Formula & Symmetry & Theory & Magnetic moment per atom [μB per atom] \\
\hline
Hf2Ti9SbO24 & P1 & HSE06 hybrid DFT & 0.0 \\
wurtzstannite CZGS & - & r2SCAN meta-GGA & 0.0 \\
PtTi$_{35}$N$_{36}$ & P4/mmm, #123 & r2SCAN meta-GGA & 0.0 \\
Ac$_{5}$Sb$_{4}$F$_{3}$ & C2, #5 & r²SCAN+rVV10 & 0.0 \\